Calculated properties

WMoTe4 [P-6m2] was studied in GLLB-SC, where its mean electron mass equals 0.47 m_e.
Within LDA, demicheleite-(I) (BiSI) [Pnma] is found to have a mean electron mass of 0.30 m_e.
Within PBE+D3(BJ), Al4Te2SeS [P3m1] is found to have a mean electron mass of 0.60 m_e.
ordered MoS$_{0.25}$Se$_{1.75}$ [Pm] (under uniaxial strain of -2.4% in the [100] direction) was studied in rev-vdW-DF2 (remark: doubtful), where its mean electron mass equals 0.61 m_e.
Within PBE, cadmium fluoride (CdF$_2$) [P4$_2$/mnm] (biaxially strained by -2.4% in the (001) plane) is found to have a mean electron mass of 0.42 m_e. In the lab, unstrained CdF2 (Fm-3m) shows an electron mass of 0.4 m_e.
AlB$_7$As$_8$ [Fmm2] was studied in r²SCAN+rVV10, where its mean electron mass equals 0.30 m_e.
Within optB88-vdW, ordered CdS$_{0.75}$Se$_{0.25}$ [P3m1] (biaxially strained by -0.5% in the (0001) plane) is found to have a mean electron mass of 0.09 m_e.
NbTaK$_2$O$_6$ [P4/mmm] ([110], [001] shear strain component = +4.5%) was studied in WC (remark: doubtful), where its mean electron mass equals 0.40 m_e.
Y$_3$GeN$_3$O$_2$ [Fmm2] (lattice fixed to that of La$_3$GeN$_3$O$_2$) was studied in revTPSS (remark: doubtful: a control may not isolate what it is meant to, or may not be quite as described), where its mean electron mass equals 1.04 m_e.
Within optB88-vdW, SnGe$_7$SSe$_7$ [Pm] (under uniaxial strain of +1.5% in the [001] direction) (remark: doubtful) is found to have a mean electron mass of 0.33 m_e.
ordered Sn$_{0.75}$Ge$_{0.25}$O$_2$ [Immm] (biaxially strained by +1.5% in the (100) plane) was studied in vdW-DF-C09, where its mean electron mass equals 0.16 m_e.
Within r²SCAN+rVV10, Sc$_2$Ge$_2$Te$_5$ [P$\bar{3}$m1] (remark: doubtful) is found to have a mean electron mass of 0.49 m_e.
NbTaO$_5$ [P2$_1$/m] (biaxially strained by -0.8% in the (001) plane) was studied in PBEsol, where its mean electron mass equals 0.56 m_e.
Within PBE+D4, AlSr$_2$SbO$_6$ [Fm$\bar{3}$m] is found to have a mean electron mass of 0.29 m_e.
PbHfSr$_2$O$_6$ [Fm$\bar{3}$m] (pressure: 1.5 GPa) was studied in optB88-vdW, where its mean electron mass equals 0.33 m_e.
Within AM05, Al$_3$PAs$_2$ [P3m1] is found to have a mean electron mass of 0.32 m_e.
Ga$_2$InAlO$_6$ [P$\bar{3}$m1] was studied in PBEsol, where its mean electron mass equals 0.24 m_e.
Within PBEsol, silica (SiO$_2$) [P1] (biaxially strained by -3.6% in the (001) plane) is found to have a mean electron mass of 0.57 m_e. Experiment gives SiO2 (amorphous) an electron mass of 0.5 m_e (film, tunnelling effective mass, thermally grown thin oxide, Fowler-Nordheim tunnelling).
Within GLLB-SC, a nanosheet of antimony trichloride (SbCl$_3$) is found to have a mean electron mass of 0.82 m_e.
rutile TiO2 [P42/mnm] (+5.4% shear strain between [110] and [001]) was studied in PBEsol (remark: doubtful), where its mean electron mass equals 0.82 m_e. In experiments on unstrained TiO2 (anatase, I41/amd), the electron mass is 1 m_e (single crystal).
A nanosheet of SnMgS$_2$ (+1% uniaxial strain along the shortest lattice vector) was studied in PBE, where its mean electron mass equals 0.29 m_e.
ordered Ga$_{0.5}$Al$_{0.5}$As [P3m1] (pressure: 2 GPa) was studied in PBE+D4, where its mean electron mass equals 0.07 m_e.
Cd$_4$P$_6$ICl [C2] (biaxially strained by -0.8% in the (010) plane) was studied in PBE, where its mean electron mass equals 0.31 m_e.
Within PBEsol, TaBiCa$_2$O$_6$ [Pmm2] is found to have a mean electron mass of 2.37 m_e.